Computed values

Mg4Cu3Au [P4/mmm, tetragonal] by r2SCAN => Fermi-level density of states g(E_F) in the presence of SOC 0.28 per eV per atom
PtAuSb [C2/m] by r2SCAN => Pt 5d partial density of states at the Fermi level per eV per Pt atom 0.23, Au 5d partial density of states at the Fermi level per eV per Au atom 0.089, Sb 5s partial density of states at the Fermi level per eV per Sb atom 0.054, Sb 5p partial density of states at the Fermi level per eV per Sb atom 0.34
In3SbSe2 [I4/mmm, tetragonal] by r²SCAN+rVV10 => In 5s partial density of states at the Fermi level per eV per In atom 0.22, In 5p partial density of states at the Fermi level per eV per In atom 0.13, Sb 5s partial density of states at the Fermi level per eV per Sb atom 0.028, Sb 5p partial density of states at the Fermi level per eV per Sb atom 0.24, Se 4p partial density of states at the Fermi level per eV per Se atom 0.21
Cu2GaS3 [Imm2] by r2SCAN => Cu 3d PDOS per atom integrated over occupied states 9.6, occupied Cu 3d band center relative to the Fermi level -2.19 eV, Ga 4s PDOS per atom integrated over occupied states 1.0, occupied Ga 4s band center relative to the Fermi level -8.24 eV, Ga 4p PDOS per atom integrated over occupied states 1.7, S 3p PDOS per atom integrated over occupied states 4.8
Ca2Ru2CAs2 [C2/m, monoclinic], recoil-free γ-ray resonance absorption by ruthenium-99 by r2SCAN => Ru IS vs. Ru metal -0.22 mm/s, eQV_zz(Ru) 0.24 mm/s, V_zz(Ru) 3.05 ×10²¹ V/m², EFG asymmetry (Ru) 0.78
Sc5HfN5 [C2/m, monoclinic] by r2SCAN => worst-axis ρ_0λ 22.4 ×10⁻¹⁶ Ω m²
Sc3MgAl2 [P4/mmm] by r2SCAN => average volume per atom 20.4 Å³ per atom
Ni6Cu5Al [Immm, orthorhombic] by r2SCAN => mean Bader charge on nickel atoms -0.29 e, mean Bader charge on copper atoms -0.05 e, mean Bader charge on aluminum atoms 2.01 e
HfV2MoO6 [R3, rhombohedral] by r²SCAN+U => hole eff. mass (ab plane) 18 m_0
La2Pd8As [Amm2, orthorhombic] by r2SCAN => mean interband ε″ (800–2500 nm) 38
BaEr2Si3O10 [P21/m] by HSE06 (remark: 4f levels left out) => theoretical min. direct gap 6.64 eV
PuSbSe [P4/nmm, tetragonal] by r²SCAN+rVV10 => V_zz(Sb) -38.9 ×10²¹ V/m², EFG asymmetry (Sb) 0.04, Sb quadrupolar coupling magnitude 511 MHz, position of the highest-frequency peak in the antimony NQR spectrum 153 MHz, V_zz(Se) -4.53 ×10²¹ V/m², EFG asymmetry (Se) 0.22
Tl2TaBr4Cl2 [C2/m, monoclinic] by HSE06 => max. abs. magnetic moment per Ta atom (within atomic spheres) 0.53 μ_B
LiAg2BrCl2 [Cmc21, orthorhombic] by HSE06 => theoretical min. direct gap 3.34 eV, theoretical E_g^SOC 3.22 eV
Ni5Pt [Amm2] by HSE06 => theoretical energy band gap 0.00 eV
beta-ZrI2 by r²SCAN+rVV10 => hole density-of-states effective mass 1.3 m_0, valence-band effective DOS at 300 K 3.7e+19 per cm³, VB1–VB2 splitting 0.20 eV